compound, system, theory, remark, activation barrier (from the start of the path) [eV]
clean Si(001)-2×1, "reaction SiHCl(g) → SiHCl* (addition to dangling bonds; the Si atom bridges the two sites) at neighbouring atoms of two dimers in one row (bare Si and bare Si), 2.36 nm² cell", r²SCAN+rVV10, "this method missed its lab check on barriers; a state with two lone dangling bonds may have a lower, spin-polarized form; no saddle was found", 0.00